{"formula": "amorphous mixed oxide of indium, gallium and zinc in the atomic proportions 3:2:1", "case": "O atom (bonded to 1 In, 2 Ga and 1 Zn at 1.91 to 2.30 Å), pristine structure from quench run 5", "xc": "LAK on r2SCAN geometries", "remark": "such values missed their lab check; a learned potential made the glass; the sign means little, as η is near 1", "NQCC C_Q for ¹⁷O [MHz]": -3.40}
{"formula": "amorphous In-Zn-O with In:Zn = 1:1", "case": "O atom (bonded to 2 In and 2 Zn; 2.98 Å from the defect) at interstitial H (charge -1; as H on metal; nearest metals In at 1.8 Å, In at 1.9 Å, Zn at 2.9 Å, Zn at 3.0 Å and Zn at 3.2 Å)", "xc": "r2SCAN", "remark": "such values missed their lab check; a learned potential made the glass; usually not the lowest form at this charge", "NQCC C_Q for ¹⁷O [MHz]": 3.50, "quadrupolar asymmetry parameter ηQ": 0.32}
{"formula": "amorphous Ga-Zn-O with Ga:Zn = 2:1", "case": "O atom (bonded to 3 Ga; 3.79 Å from the defect) at an O vacancy with one H 3.5 Å away (charge -1; as H on metal; the missing O was bonded to 2 Ga and 1 Zn; the metals nearest to the vacant site are Ga at 1.3 Å, Ga at 1.8 Å, Zn at 2.1 Å, Ga at 3.2 Å and Ga at 3.5 Å)", "xc": "HSE06 on r2SCAN geometries", "remark": "such values missed their lab check; a learned potential made the glass; metals trap two of the electrons", "NQCC C_Q for ¹⁷O [MHz]": 5.42}
{"formula": "amorphous In-Zn-O with In:Zn = 2:1", "case": "O atom (bonded to 3 In and 1 Zn; 2.80 Å from the defect) at an O vacancy (charge 0; the missing O was bonded to 3 In; nearest metals In at 1.7 Å, In at 2.1 Å, In at 3.4 Å, In at 3.6 Å and In at 3.8 Å)", "xc": "LAK on r2SCAN geometries", "remark": "such values missed their lab check; a learned potential made the glass; it may ionize in a larger cell; the sign means little, as η is near 1", "NQCC C_Q for ¹⁷O [MHz]": -2.08}